formula, space group, system, method, D(E) averaged from about 0.2 eV below to about 0.2 eV above E_F [states/eV per atom], near-E_F spin polarization [%], largest single-site spin moment (m_max) [μB]
Fe4Co4PtNi, "Amm2, no. 38", at 15 GPa, DFT (LDA), 1.553, 20.36, 2.318
HoCoC, P42/mmc, at 5 GPa, DFT-PBEsol, 2.417, -81.02, 3.692